Simulation summary

Crystal, Symmetry, Functional, Result
tetragonal BaSr2CaAg, No. 123, r²SCAN, L* value 79; CIE a* -8; CIELAB b* 6; chroma in the CIE L*a*b* colour space 10
orthorhombic Sc2PdCuAl4, No. 38, r²SCAN, Cu quadrupolar coupling constant CQ (absolute value) 14.9 MHz; highest ν_NQR(Cu) 7.55 MHz
orthorhombic Al4CO4 (aluminium tetraoxycarbide), No. 36, r2SCAN shifted to the HSE06 gap, direct-transition absorption onset at α = 1 × 10⁴ cm⁻¹ 5.41 eV; calculated absorption onset relative to the band gap 0.23 eV; direct-transition absorption onset at α = 10 × 10⁴ cm⁻¹ 6.10 eV; α_dir(589 nm) 0.00 per μm; ideal solar conversion efficiency of a 0.5 micron thick PV cell without phonon-assisted absorption 0.0 %
orthorhombic CaY3Au2, No. 26, r²SCAN, bulk modulus 60 GPa